| Compound | Space group | Method | Result |
|---|---|---|---|
| KLiMnCO₇P | No. 4 | r2SCAN+U shifted to the HSE06 gap | direct optical absorption onset E_onset at 1 μm⁻¹ 3.71 eV; theoretical absorption onset relative to the band gap 0.13 eV; direct optical absorption onset E_onset at 10 μm⁻¹ 3.91 eV; α at 589 nm (direct transitions only) 0.00 per μm; theoretical maximum power conversion efficiency of a 0.5 μm thick solar cell from direct absorption 0.5 % |
| AgSeF5 | Cc | r²SCAN | average atomic basin volume of silver from Bader analysis 20.0 Å3; average atomic basin volume of selenium from Bader analysis 12.1 Å3; average atomic basin volume of fluorine from Bader analysis 13.7 Å3 |